formula	symmetry	case	theory	remark	κL at 300 K with 1 × 10¹⁷ defects/cm³ [W/mK]	κ_lat(300 K) at a defect concentration of 1×10¹⁸ cm⁻³ [W/mK]	kL (300 K, defect conc. 1e19 cm⁻³) [W/mK]	κph (T = 300 K, N_def = 1 × 10²⁰ cm⁻³) [W/mK]
3C-SiC	F-43m	interstitial Ni, charge +1, 1 unpaired electron, no free-carrier scattering	PBEsol (partly with r2SCAN force constants) + T-matrix and Boltzmann transport	the same calculation in r2SCAN missed its lab check on dopants that give free carriers; the defect's scattering is probably a little low; leaves out scattering by the defect's spin or reorientation; may not be converged in the phonon mesh; sensitive to a small gap between the defect's levels	480	459	364	190